Calculated properties

Compound; Symmetry; Theory; Remark; ΔE_f [eV per atom]; experiment
Au5InF8; I-4m2, tetragonal; SevenNet-0 (machine-learned potential); -; -1.00; -
YRuZnSi2; I-4m2; AM05; -; -0.65; -
Sn3N4; R-3m; RPA@r²SCAN; -; 0.40; -
Rh3Sn; P63/mmc; WC; -; -0.27; -
AlLaRu2Ge2; P4mm, tetragonal; PET-OMat-S (machine-learned potential); -; -0.46; -
VPtGa; F-43m; DFT-LDA; -; -0.43; -
MoAl; Pmma, orthorhombic; PET-OMAD-S (machine-learned potential); -; -0.10; -
Hf2PtS3Se3; P3m1; r²SCAN+rVV10; -; -1.24; -
MgSiAs2; Cm, monoclinic; BEEF-vdW; -; -0.25; -
CaCu2Zn2; I4/mmm, tetragonal; DFT (PBEsol); -; -0.13; -
Ti2Al3; Fdd2, orthorhombic; DFT (PBEsol); -; -0.39; -
LiAuAs2; C2/m, monoclinic; DFT (PBEsol); -; -0.22; -
C40 CrSi2; P6_222, hexagonal; DFT (PBEsol); -; -0.47; formation enthalpy -80 kJ/mol, or -0.276 eV/atom (298 K)
WReTeSe3; Pmn21; hybrid DFT (HSE06); doubtful: it includes the strain energy of another functional's geometry; -0.26; -
RbKAg2Te2; P-3m1, trigonal; optB88-vdW; -; -0.71; -
Ti3VCN; Imm2, orthorhombic; DFT-LDA; doubtful: it includes the strain energy of another functional's geometry; -1.04; -